Simulation summary

the gas-phase dissociative ionization e⁻ + C2F5Br → CF2Br⁺ + CF3 + 2 e⁻, parent molecule: bromopentafluoroethane / r2SCAN-D4//ωB97X-D3(BJ) / thermochemical threshold energy at 0 K: 12.00 eV
gas-phase reaction Ti(OMe)3(OSiMe3) → Ti(OMe)3 + OSiMe3 / ωB97M-V//PBE0-D3(BJ) (remark: not checked against measurements; unsure, as CCSD(T) disagrees) / bond dissociation enthalpy at 298 K: 453.4 kJ/mol / Gibbs energy of reaction at 298 K and 1 bar: 391 kJ/mol / Gibbs energy of reaction at 500 K and 1 bar: 345 kJ/mol / Gibbs energy of reaction at 700 K and 1 bar: 300 kJ/mol
single gas-phase pair of neutral Co and I atoms, minimum-energy electronic state among those found / scalar-relativistic r2SCAN / energy of the next electron configuration found above the lowest (0.35 Å apart): 0.94 eV / energy of the next electron configuration found above the lowest (0.4 Å apart): 0.75 eV / energy of the next electron configuration found above the lowest (1.2 Å apart): 0.11 eV / energy of the next electron configuration found above the lowest (1.3 Å apart): 0.74 eV / energy of the next electron configuration found above the lowest (1.4 Å apart): 0.45 eV / energy of the next electron configuration found above the lowest (1.5 Å apart): 0.14 eV
the gas-phase dissociative ionization e⁻ + BHF → BF⁺ + H + 2 e⁻ / r2SCAN-D4//ωB97X-D3(BJ) (remark: not checked against measurements) / thermochemical threshold energy at 0 K: 13.06 eV
alpha-GaN, nitrogen self-interstitial (N_i), total magnetic moment 1 μB for q = 0 and 0 μB for q = -1 / DD-r2SCAN (remark: such values missed their lab check) / vertical emission energy if radiative (electron capture at charge 0): 0.09 eV / vertical photoionization energy (electron release from charge -1): 1.57 eV / vertical emission energy if radiative (hole capture at charge -1): 2.12 eV / vertical photoionization energy (hole release from charge 0): 3.60 eV
the gas-phase reaction CoCp(CO) + Si(NH2)(OSiH3)3 → CoH(NHSi(OSiH3)3)Cp(CO), second reactant: a molecular model of an amino group on oxide; surface modeled: silicon oxynitride / ωB97M-V//ωB97X-D3(BJ) (remark: not checked against measurements) / activation enthalpy at 298 K (from separated reactants, triplet path): 116.7 kJ/mol
amorphous In-Zn oxide (In:Zn = 1:1), O atom (bonded to 3 In and 1 Zn; 2.58 Å from the defect) at an O vacancy holding one H (charge -1; as H on metal; the missing O was bonded to 2 In and 1 Zn; nearest metals In at 1.6 Å, In at 1.8 Å, Zn at 2.3 Å, In at 3.2 Å and In at 3.3 Å) / LAK on r2SCAN geometries (remark: such values missed their lab check; a learned potential made the glass; the structure isn't a minimum in HSE06; it may ionize in a larger cell; metals trap two of the electrons, and in HSE06 such forms are almost never as stable as charge +1) / quadrupole coupling C_Q of ¹⁷O: -1.24 MHz
the gas-phase dissociative electron attachment e⁻ + GaF2(OH) → GaF2 + OH⁻ / r2SCAN-D4//ωB97X-D3(BJ) (remark: not checked against measurements) / thermochemical threshold energy at 0 K: 2.45 eV
Si–N bond cleavage by aqueous HF2⁻ in the silicon nitride cluster model Si(NH2)2F-NHSiH3, 1 further explicit water, etchant at 1 mol/L, associative path / ωB97M-V/C-PCM//B3LYP-D4 (remark: this method missed its lab check; with so few waters the separated reactants lie too high, so the etchant seems too reactive) / Gibbs energy of the fourth intermediate relative to the separated reactants (adduct, 25 °C): 33.9 kJ/mol / Gibbs energy of the fifth transition state relative to the separated reactants (H transfer, 25 °C): 34.3 kJ/mol / Gibbs energy of the fifth intermediate relative to the separated reactants (adduct, 25 °C): 26.2 kJ/mol / Gibbs energy of the product complex relative to the separated reactants (25 °C): -32.5 kJ/mol
2L Ga2Se3 (α-In2Se3 type, fourfold sides outward, AbBcA BaCcB), site letters run upward through the stack, cations lowercase and anions uppercase / r2SCAN+rVV10 (remark: not checked against measurements) / valence band maximum relative to the vacuum above (at 0.32 of the way from Γ to M): -5.038 eV / share of the valence band maximum on layer 1 from the bottom: 70 % / share of the valence band maximum on layer 2 from the bottom: 30 % / conduction band minimum relative to the vacuum above (at Γ): -3.729 eV / share of the conduction band minimum on layer 1 from the bottom: 45 % / share of the conduction band minimum on layer 2 from the bottom: 55 %
amorphous In-Ga-Zn oxide (In:Ga:Zn = 10:1:1), O atom (bonded to 3 In at 2.01 to 2.14 Å), defect-free, quenched sample 4 / LAK on r2SCAN geometries (remark: such values missed their lab check; a learned potential made the glass) / quadrupole coupling C_Q of ¹⁷O: 3.40 MHz
wurtzite ZnO in P63mc, Sb on Zn's site, charge +2, spin 1/2, about C3v symmetry, nucleus: Zn with 4 O at 1.93 to 2.08 Å, 3.35 Å from the atom with the most spin, mean of 6 alike / DFT-HSE06 (remark: this charge is never the stable one; the isotropic part lacks core polarization) / principal ⁶⁷Zn hyperfine value (smallest in size): 1.79 MHz / principal ⁶⁷Zn hyperfine value (middle in size): 1.85 MHz / principal ⁶⁷Zn hyperfine value (largest in size): 2.96 MHz
Cu(hfac)2 adsorbed on Al-terminated θ-CuAl2(001) precovered with 1.6 CH3CH(CH2)CH3 per nm², 1.83 nm² cell, hfac: hexafluoroacetylacetonate / optB88-vdW//rev-vdW-DF2 (remark: the same calculation in rev-vdW-DF2 missed its lab check on clean surfaces; the surface itself rearranges; an adsorbed state may be short-lived; it may split as it lands; the layer has a lower arrangement that the search missed) / adsorption energy (negative if bound): -6.69 eV / change in adsorption energy from the clean surface (positive if weaker): -0.09 eV
gas-phase dissociation RhF6⁺ (in loosely held pieces) → RhF5⁺ + F / ωB97M-V//ωB97X-D3(BJ) (remark: not checked against measurements; far from the other functionals) / dissociation energy at 0 K: 1.23 eV
reversible dissociation of H2S2O3(aq) to HS2O3⁻(aq) and H⁺(aq), ligand, in any protonation state: thiosulfate / LC-ωPBE-D3(BJ)/SMD//B3LYP-D4 with no outer waters and a literature proton hydration energy (remark: the same calculation in ωB97M-V/SMD missed its lab check; the method's mean absolute error on like measurements is 3.8 log units) / pKa at 25 °C: -9.6
a free-standing (001) film of 8 cation layers cut from monoclinic (P21/c) HfO2, with 2 H2O taken up on each face per 26 Å² cell / r2SCAN+rVV10 (remark: not checked against measurements) / effective coordination number in cation layer 1 (counted from the surface, mean of both faces): 6.7 / effective coordination number in cation layer 2 (counted from the surface, mean of both faces): 6.7 / effective coordination number in cation layer 3 (counted from the surface, mean of both faces): 6.8 / effective coordination number in cation layer 4 (counted from the surface, mean of both faces): 6.7
unsaturated As bond with As, Ga and In back-bonds, one each, near the interface of Al2O3 on As-terminated In0.5Ga0.5As(001), 1.4 Å into the In0.5Ga0.5As from interface 2, the lower As-terminated (001) face of In0.5Ga0.5As against Al2O3, total charge 0, reaction: As• + NH3 → As-NH2 + H / LC-ωPBE + transition-state theory with a kT/h prefactor (remark: one path at one site in one model; the bonds that change differ from those named; the released atom ends up bonded, not free; the products have a lower arrangement; not checked against measurements) / log10 of the zero-point-corrected reverse rate per second (at 125 °C): 6.7 / log10 of the zero-point-corrected reverse rate per second (at 400 °C): 9.4
amorphous InGaZnO4 cooled from the melt at 270 K/ps, O atom (bonded to 1 In, 1 Ga and 2 Zn; 2.50 Å from the defect) at an O vacancy holding two H (charge 0; as two H on metals; the missing O was bonded to 2 In and 2 Ga; nearest metals Ga at 1.8 Å, In at 2.1 Å, Ga at 2.4 Å, In at 2.5 Å and In at 3.6 Å) / HSE06 on r2SCAN geometries (remark: such values missed their lab check; a learned potential made the glass; the sign means little, as η is near 1) / quadrupole coupling C_Q of ¹⁷O: 5.03 MHz
single In_Si defect 1.5 Å beneath the Si-terminated IrSi(011) surface, b < a < c setting / r2SCAN+rVV10 on rescaled rev-vdW-DF2 geometries (remark: the same calculation in rev-vdW-DF2 missed its lab check on pure metals; metastable, as the impurity lies lower away from the site; reference state: a whole plane shifted sideways, so it may depend on the slab's size) / segregation energy (from the like site 4.5 Å deep, negative if this site is favored): 0.15 eV
Si:B (Fd-3m, 3.12 at.% substitutional, N_B = 1.5×10²¹ cm⁻³), periodic dopants in charge state q = 0, undoped lattice parameters from r2SCAN, w/o SOC / DFT-r2SCAN (remark: not checked against measurements) / Fermi level below the valence band edge (undoped host with as many holes in jellium): 0.394 eV
3C-SiC (F-43m) with Bi on 6.25% of the Si sites (3.0×10²¹ cm⁻³), periodic array of neutral dopants, at the undoped r2SCAN lattice, no spin-orbit coupling / TASK on r2SCAN geometries (remark: the same calculation in HSE06 missed its lab check) / optical effective mass (undoped host with as many electrons in rigid bands): 0.385 m_e / unscreened plasma energy (undoped host with as many electrons in rigid bands): 3.29 eV
corundum (Al2O3), copper interstitial (Cu_i), charge +3, spin 1, about S6 symmetry, nucleus: Al with 6 O at 1.80 to 2.11 Å, 2.85 Å from the atom with the most spin, mean of 6 alike / DFT-HSE06 (remark: the isotropic part lacks core polarization) / principal ²⁷Al hyperfine value (smallest in size): -0.98 MHz / principal ²⁷Al hyperfine value (middle in size): -2.51 MHz / principal ²⁷Al hyperfine value (largest in size): -2.78 MHz
gas-phase reaction Al(CH3)3 + cyclo[CH2SiH2CH2SiH2] → Al(CH2SiH2CH2SiH2CH3)(CH3)2, second reactant: a molecular model of a carbosilane ring of two Si; surface modeled: a low-k organosilicate / PBE0-D3(BJ)//ωB97X-D3(BJ) (remark: not checked against measurements) / activation enthalpy at 298 K (from separated reactants, singlet path): 75.5 kJ/mol
H2O adsorbed on amorphous Si2N2O with 1.7 NH2, 3.4 OH and 3.4 NH per nm², coverage 0.85 per nm², intact / RPBE-D3//r2SCAN+rVV10 (remark: not checked against measurements; one small patch, and a learned potential made the glass; the surface is metastable, as it has a lower form) / adsorption energy (negative if bound): -0.71 eV
BaCd2 in Imma, r2SCAN structure, axes a < b < c / DFT-HSE06 / ballistic conductance per area (across the (001) plane): 0.238 ×10¹⁵ S/m² / ballistic conductance per area (across the (100) plane): 0.279 ×10¹⁵ S/m² / ballistic conductance per area (across the (010) plane): 0.245 ×10¹⁵ S/m² / ballistic conductance per area (across the (110) plane): 0.278 ×10¹⁵ S/m² / ballistic conductance per area (across the (101) plane): 0.266 ×10¹⁵ S/m² / ballistic conductance per area (across the (011) plane): 0.252 ×10¹⁵ S/m²
cassiterite (SnO2), nitrogen incorporated on the oxygen sublattice (N_O) / DFT-HSE06 (remark: the host's gap may be too narrow; not checked against measurements) / transition level above valence band (0/-1): 2.48 eV / transition level below conduction band (0/-1): 0.38 eV
CHF2CFCF3⁻ formation by electron attachment to gas-phase CF3CF2CHF2 with loss of a neutral fluorine atom, parent molecule: 1,1,1,2,2,3,3-heptafluoropropane / B2GP-PLYP-D3(BJ)//ωB97X-D3(BJ) (remark: not checked against measurements) / thermochemical threshold energy at 0 K: 2.59 eV
SbI2⁺ → I⁺ + SbI in the gas phase / ωB97M-V//ωB97X-D3(BJ) (remark: not checked against measurements) / dissociation energy at 0 K: 4.37 eV
transition state of the gas-phase protolysis Ru(C2H5)Cp(CO)2 + HI → RuCpI(CO)2 + C2H6, on the singlet potential energy surface / ωB97X-D3(BJ) / H-C distance (forming bond): 1.50 Å / H-C Mayer bond order (forming bond): 0.24
gas-phase reaction Al(N(CH3)2)2(CH3O) → AlH(N(CH3)2)2 + HCHO / ωB97M(2)//PBE0-D3(BJ) (remark: the same calculation in ωB97M-V missed its lab check on main-group barriers) / activation enthalpy at 298 K (one step): 207.6 kJ/mol
beta-Ga2O3, carbon incorporated on the oxygen sublattice (C_O), charge-state-specific ground-state geometry / DFT-HSE06 (remark: an unsure charge correction; not checked against measurements) / pressure coefficient of the transition level's height above the valence band (+4/0): -8 meV/GPa / pressure coefficient of the transition level's depth below the conduction band (+4/0): 54 meV/GPa
4H-SiC, complex of oxygen incorporated on the carbon sublattice and phosphorus incorporated on the silicon sublattice (O_C–P_Si), 4H polytype, charge +1, Cs symmetry, atom: the defect's P, with 3 C as neighbours / DFT-r2SCAN / single-atom (Einstein) wavenumber (stiffest axis, with all other atoms held): 457 cm-1 / single-atom (Einstein) wavenumber (middle axis, with all other atoms held): 434 cm-1 / single-atom (Einstein) wavenumber (softest axis, with all other atoms held): 391 cm-1